Calculated properties

Within DD-PBE0 on HSE06 geometries, Pt_{i} in beta-silicon nitride (charge +1, spin 1/2, about Ci symmetry, nucleus: Si with 4 N at 1.73 to 1.78 Å, 3.45 Å from the atom with the most spin, mean of 4 alike) is found to have a local spin population from Voronoi analysis of 0.003 electrons.